Formula & Symmetry & Case & Method & Remark & Result \\
\hline
Ti9SnO20 & C2/m & neutral O vacancy, O-rich & DFT (r2SCAN) & - & formation energy 4.18 eV \\
LiWO2(PO4) & Pna21 & - & DFT (r2SCAN) & - & density 5.46 g/cm³; energy above competing phases 55 meV/atom; cohesive energy 5.67 eV/atom \\
ScHI2 & P63/mmc, hexagonal & - & rev-vdW-DF2 & - & volume 23.5 Å³/atom \\
Na3GdI3Cl3 & R3, rhombohedral & - & r2SCAN+rVV10 & the magnetic order is undecided & net magnetic moment 0.70 μB/atom \\
(01-12)-oriented Ra3In4O9 surface & R-3m, rhombohedral & - & DFT (r2SCAN) & - & surface energy 0.80 J/m2 \\
Sr2Pt3Al5 & Ibam & neutral Sr vacancy & DFT (r2SCAN) & - & change of the net moment by a vacancy 0.00 μB \\
Li3CoMn2O6 & C2 & (10-1) surface & DFT (r2SCAN) & - & adsorption energy of H2O on a metal or metalloid ion -0.51 eV; adsorption energy of CO on a metal or metalloid ion -0.81 eV; adsorption energy of CO on a metal or metalloid ion less that of H2O -0.30 eV \\
trititanium pentaoxide (Ti3O5) & C2/m, monoclinic & (001) facet & DFT (r2SCAN) & - & adsorption energy of H by r2SCAN 0.17 eV \\
Ti4GaB2 & Cmcm, orthorhombic & - & DFT (r2SCAN) & - & net magnetic moment 0.00 μB/atom \\
(021)-oriented LiNb2O5 surface & Cmcm, orthorhombic & - & DFT (r2SCAN) & - & work function 2.25 eV \\
LuSnF7 & P21/c, monoclinic & - & DFT (r2SCAN) & - & bulk modulus 58 GPa \\
garnet-type Li3Nd3W2O12 & - & - & DFT (r2SCAN) & - & volume 12.2 Å³/atom \\
barium aluminum oxide (BaAl2O4) & P6322, hexagonal & gap: HSE06 & the Bethe-Salpeter equation (on r2SCAN's bands) & - & binding energy of the lowest singlet exciton by the Bethe-Salpeter equation 0.832 eV; height of the first bright exciton above the lowest singlet 733 meV; separation of the lowest singlet from the first that isn't dark 0.000 meV; height of the lowest singlet exciton above the lowest triplet 89.0 meV \\
MoSb2O6 & Fmm2, orthorhombic & - & r2SCAN+rVV10 & - & bulk modulus 52 GPa \\
Ti4N5 & I4/m & (130) surface & r2SCAN+rVV10 & - & work function 3.77 eV \\
PbIn2O5 & Cmcm, orthorhombic & - & DFT (r2SCAN) & - & net magnetic moment 0.00 μB/atom \\